{"compound": "Cu2S2Sr", "space_group": "C2/m, No. 12", "method": "r²SCAN", "density [g/cm^3]": 3.95, "energy above the convex hull of competing phases [meV/atom]": 56, "atomisation energy per atom [eV per atom]": 4.16}
{"compound": "Mn2Si6Ti", "space_group": "C222, No. 21", "method": "r²SCAN", "modulus of rigidity [GPa]": 137.5, "Young's modulus E [GPa]": 303}
{"compound": "FeRu2Si", "space_group": "Fm-3m, No. 225", "method": "r²SCAN", "heat of formation [eV per atom]": -0.46}
{"compound": "Cs2Cu3F12Na", "space_group": "C2, No. 5", "method": "r²SCAN", "maximum local magnetic moment [μ_B]": 1.17, "magnetization [T]": 0.00, "E(lowest non-FM order) − E(FM) [meV per magnetic atom]": -120}
{"compound": "Sr8YNi", "space_group": "Cmcm", "method": "r²SCAN", "average volume per atom [Å³ per atom]": 48.4}
{"compound": "NaSr2AuO4", "space_group": "P4/mmm", "method": "r²SCAN", "heat of formation [eV per atom]": -2.00}
{"compound": "GdZn2", "space_group": "P6/mmm", "method": "PBE", "average volume per atom [Å³ per atom]": 20.8}
{"compound": "TlPO4", "space_group": "Cmcm", "method": "r²SCAN", "decomposition energy per O2 released [eV per molecule]": 1.30, "weight fraction released as O2 in the first step [%]": 5.3}
{"compound": "AsTeYZn", "space_group": "P3m1, No. 156", "method": "r2SCAN+rVV10", "modulus of rigidity [GPa]": 33, "Young's modulus E [GPa]": 85}
{"compound": "BiF3P6", "space_group": "P-1, No. 2", "method": "r2SCAN+rVV10", "modulus of rigidity [GPa]": 20, "Young's modulus E [GPa]": 51}
{"compound": "Cl6CrRb2Sn", "space_group": "P-1, No. 2", "method": "r2SCAN+rVV10", "heat of formation [eV per atom]": -1.75}
{"compound": "K2O3(ClO4)", "space_group": "Pmn21", "method": "r²SCAN", "density [g/cm^3]": 2.14, "energy above the convex hull of competing phases [meV/atom]": 57, "atomisation energy per atom [eV per atom]": 2.98}